Simulation summary

compound	case	functional	remark	d_min(Mo–Mo) [Å]	maximum bond distance r_max(Mo–Mo) [Å]	d(Mo–Se_ads) [Å]
pristine molybdenum (110) substrate	surface Mo atom (bonded to 10 Mo, and to Se of the adsorbate; 0.1 Å above the adsorbate-free surface's top heavy atom; one of 2 alike) beside intact adsorbed H2Se, coverage 0.89 per nm²	r²SCAN+rVV10	at best metastable, as a reacted form is lower	2.67	3.18	2.59